formula & method & energy from the start [eV] \\
\hline
MoS2: monolayer MoS2 with 1 Ni and 3 O added, structure 6cc9c3 & PBEsol & 0.11 \\